Computed values

When the band of the Si-O stretch of OH bonded to Si (3 modes per cell) at the reacting site before the step O-H* + SiMe3(NMe2) → O-SiMe3* + HNMe2 on α-quartz SiO2(0001) with 9.7 geminal silanols per nm² (1.4 nm² cell) is calculated with PBEsol (remark: not checked against measurements; less sure, as it couples to atoms that were held), the IR intensity per cell with the field normal to the surface is 77 km/mol. We ran rev-vdW-DF2 on the band of the symmetric Ru-C stretch of CH bonded to two C and Ru (mixed with the motion of the slab's own bonds; one mode per cell) at the reacting site after the step Si-H* + Ru(EtCp)(dmpd) → Si-Ru(EtCp)* + Hdmpd (dmpd = 2,4-dimethylpentadienyl) on Si(100)-(2×1), with one H on each dimer atom (1.2 nm² cell) (remark: not checked against measurements; the product may have lower forms; less sure, as it couples to atoms that were held) and found that its IR intensity per cell with the field normal to the surface is 2.3 km/mol. We ran rev-vdW-DF2 on the band of the S-C stretch of CH2 bonded to C and S (one mode per cell) at the reacting site after the step OH* + EtSH → SEt* + H2O on hydroxylated monoclinic HfO2(-111), with 2.3 terminal OH and 2.3 bridging OH per nm² (1.3 nm² cell) (remark: not checked against measurements; the product may have lower forms) and found that its IR intensity per cell with the field normal to the surface is 0.0 km/mol. We ran PBEsol on the band of the antisymmetric N-H stretch of NH2 bonded to Hf (2 modes per cell) at the reacting site after the step N-Hf(NH2)(NMe2)2* + NH3 → N-Hf(NH2)2(NMe2)* + HNMe2 (earlier: Hf(NMe2)4 binds at N-H and loses NMe2 as HNMe2, then NH3 replaces the grafted group's NMe2 with NH2, releasing HNMe2) on (0001) surface of β-Si3N4 bearing 6.0 NH2 and 6.0 NH per square nanometer (1.5 nm² cell) (remark: not checked against measurements; another conformer than in r2SCAN+rVV10; the product may have lower forms; rough, from few k-points) and found that its IR intensity per cell summed over both in-plane directions is 5.9 km/mol. When the band of the O-H stretch of OH bonded to Ga (one mode per cell) at the reacting site before the step O-H* + O-SiMe2(NMe2)* → (O)2SiMe2* + HNMe2 (earlier: SiMe2(NMe2)2 binds at O-H and loses NMe2 as HNMe2) on amorphous InGaZnO4 with 6.9 OH per nm² (1.2 nm² cell) is calculated with rev-vdW-DF2 (remark: not checked against measurements; one small patch, and a learned potential made the glass), the IR intensity per cell with the field normal to the surface is 1.4 km/mol.